- Sc2O3(100) surface in C2/m, t_film = 5.6 Å: PBE calculated band gap Eg 3.8 eV [expt.: bulk Sc2O3 (cubic, Ia-3): band gap = 6.0 eV]
- CdI2, isolated sheet: PBE a-axis lattice constant 4.332 Å, average nearest-neighbor distance ⟨dNN⟩ 3.036 Å, geometric thickness (center to center of the outermost atoms) 3.443 Å, average distance from Cd to its 6 nearest neighbors 3.036 Å
- SnSb2Te4 in R-3m, isolated sheet, 1 ML: r²SCAN+rVV10 E_vac − E_VBM 5.0 eV
- Sn3CuAu2 in P-31m: PBE a-axis lattice constant 7.526 Å, cell length c 5.457 Å
- Nb3Ta(110) surface in Fm-3m, t_film = 6.9 Å: PET-OMat-S (machine-learned potential) surface energy per unit area 2.1 J m-2
- Al2TiZrSb2 in F222, neutral Ti vacancy defect (Vac_Ti), 36-atom host supercell, chemical potentials taken from the elemental phases: PBE defect formation energy 2.3 eV
- L10-ordered GaMn(110) surface, t_film = 11.3 Å: PW91 (remark: doubtful: it includes the strain energy of another functional's geometry) surface energy per unit area 1.3 J m-2
- L12 TiPd3 in Pm-3m, (111) surface, 4.5 Å film: PBEsol electronic density of states near the Fermi level (within about 0.2 eV) 0.916 states/eV per atom
- PbMg4P2As2 in P4/mmm, neutral Mg antisite on the Pb site (Mg_Pb), 36-atom host supercell, chemical potentials taken from the elemental phases: PBEsol defect formation energy -0.4 eV
- cubic BAs(110) surface in F-43m, t_film = 8.4 Å: r²SCAN average nearest-neighbor distance ⟨dNN⟩ 2.035 Å, extent of the slab's atomic coordinates along the surface normal 7.124 Å, shortest interatomic contact 2.002 Å
- Al5P2As3 in R3m, neutral As vacancy defect (Vac_As) (site 3 of 3), simulation box of 40 atoms: PBEsol (remark: doubtful: the moment doesn't fit the electron count, so bands are partly filled on this k-mesh) total spin magnetic moment of the cell 0.778 Bohr magnetons, maximum spin magnetic moment on a single atom 0.050 Bohr magnetons
- Bi2Pt3S2 in I213: TPSS electronic density of states near the Fermi level (within about 0.4 eV) 0.239 states/eV per atom
- Cd4SeS2Te in Pm: PET-OMat-S (machine-learned potential) Hill shear modulus 16.10 GPa, VRH-averaged elastic modulus E 43.16 GPa, largest normal-mode wavenumber at the simulation cell's Brillouin-zone center 255.3 1/cm, mixing energy relative to Cd4S3Te and Cd4Se3Te in the Pmm2 structure 0.593 meV per atom, Hill-averaged Poisson ratio 0.341, longitudinal wave speed cL in a polycrystal 3.619 km/s
- InAlN2 in R3m, (11-20) surface, 5.0 Å film: PBEsol+D3 E_vac − E_VBM 4.9 eV
- TiTaO4(010) surface in Cmmm, t_film = 13.6 Å: PBE average nearest-neighbor distance ⟨dNN⟩ 1.978 Å, extent of the slab's atomic coordinates along the surface normal 12.98 Å, shortest interatomic contact 1.867 Å
- Al3Ni2Co in Cmmm, neutral Ni vacancy defect (Vac_Ni), simulation box of 24 atoms: PBE (remark: doubtful) total spin magnetic moment of the cell 0.823 Bohr magnetons
- SnS2(001) surface in Fd-3m, t_film = 7.9 Å: PW91 calculated minimum direct band gap 0.987 eV [expt.: bulk SnS2 (CdI2 type (C6), P-3m1): smallest direct gap = 2.88 eV (direct transition, optical absorption)]
- Ta3NbN4 in C2: SevenNet-0 (machine-learned potential) Hill shear modulus 147.5 GPa, VRH-averaged elastic modulus E 385.2 GPa, largest normal-mode wavenumber at the simulation cell's Brillouin-zone center 527.5 1/cm, mixing energy relative to NbN and TaN in the I41md structure -4.579 meV per atom, Hill-averaged Poisson ratio 0.306, longitudinal wave speed cL in a polycrystal 6.357 km/s
- In3ScY2N6 in Pm: r²SCAN mh* (harmonic average over directions) 0.669 mₑ, mixing energy relative to YSc2N3 and YIn2N3 in the Cmcm structure 11.98 meV per atom
- GaSe, neutral Ga antisite on the Se site (Ga_Se) in a sheet, simulation box of 36 atoms: PBEsol+D3(BJ) (remark: doubtful) work function φ 4.8 eV
- Zn3SSeTe in P3m1, neutral Se vacancy, 24-atom cell: PBEsol calculated width of the largest electronic gap close to EF 0.415 eV, calculated energy gap between occupied and unoccupied states 0.415 eV
- MoTi, (010)-oriented slab, ≈12-Å-thick layer, film plane {110} in the underlying cubic frame, outermost Ti exchanged for Ni: PBE average nearest-neighbor distance ⟨dNN⟩ 2.563 Å, geometric thickness (center to center of the outermost atoms) 8.661 Å, dNN between a substituted site and the rest of the film 2.490 Å
- zinc-blende GaP in F-43m: GW (G0W0@PBE) calculated band gap Eg 2.0 eV [expt.: band gap = 2.35 eV]
- Al4WTi in Amm2: PBE K0 131 GPa